DFT results

According to r²SCAN, Rb2WClI2Br3 [Fmm2] has a density of states within about 0.4 eV of the Fermi level of 0.804 states/eV per atom.

At the HSE level, FrLuS2 [P63/mmc] shows a computed smallest direct gap of 3.303 eV.